Q: What does HSE06 give for Sc2In3YN6 (P3m1) (remark: doubtful: it includes the strain energy of another functional's geometry)?
A: The ΔE_f is -0.9 eV/atom.

Q: What does vdW-DF2 give for ordered BeSnP1.5Sb0.5 (C2)?
A: The ΔE_f is -0.2 eV/atom.

Q: What does r²SCAN give for Ag2SbGaTe4 (Aem2)?
A: The ΔE_f is -0.1 eV/atom.

Q: What does LDA give for ordered Sr0.5Ca0.5IrAl3 (Amm2) (remark: doubtful: it includes the strain energy of another functional's geometry)?
A: The ΔE_f is -0.5 eV/atom.

Q: What does LDA give for TiAg3 (P4/nmm) (remark: doubtful: it includes the strain energy of another functional's geometry)?
A: The ΔE_f is 0.0 eV/atom.

Q: What does MACE-MPA-0 (machine-learned potential) give for MoRu2Zn (Fm-3m)?
A: The ΔE_f is 0.0 eV/atom.

Q: What does PET-OMat-S (machine-learned potential) give for Pb2Si11C (Imm2)?
A: The ΔE_f is 0.3 eV/atom.

Q: What does PET-MAD-S 1.6 (machine-learned potential) give for ZrTi2Mo (P4/mmm)?
A: The ΔE_f is -0.1 eV/atom.

Task: estimate the r2SCAN-L result for CoPt4 (I4/mmm).
Answer: ΔE_f 0.0 eV/atom

Task: estimate the GAM result for TaW7 (Cmmm).
Answer: ΔE_f 0.0 eV/atom

Q: What does SOGGA give for La2Pd3ZnSb4 (P-4m2)?
A: The ΔE_f is -0.8 eV/atom.

Q: What does PET-OMAD-S (machine-learned potential) give for Ba2Ag2TiSe4S (Cm)?
A: The ΔE_f is -1.2 eV/atom.